compound & space group & method & shear modulus μ [GPa] & Young's modulus E [GPa] \\
\hline
Mg$_{4}$Zr$_{3}$N$_{7}$ & R3 & DFT-r2SCAN & 119 & 294 \\